Simulation summary

formula & symmetry & system & theory & remark & surface energy per unit area [J m⁻²] \\
\hline
Ca3Pd4As4 & Immm & (114) surface & DFT (r2SCAN) & - & 0.82 \\
Zr3Te2 & I4/mmm & (001) surface & r2SCAN+D4 & - & 0.16 \\
Mg16Sn8Ge8SbP31 & P1 & (110) surface & DFT (r2SCAN) & may be polar & 0.86 \\
As3TeSe6 & P2_1/m & (001) surface & r2SCAN+rVV10 & - & 0.21 \\
Nb5C2 & C2/c & (001) surface & DFT (r2SCAN) & - & 2.49 \\
brownmillerite Sr2In2O5 & Ima2 & (211) surface & DFT (r2SCAN) & - & 1.21 \\
Ho6TlGa2 & Immm & (011) surface & DFT (r2SCAN) & - & 1.25 \\
ScPt7 & Fm-3m & (110) surface & DFT (r2SCAN) & - & 1.92 \\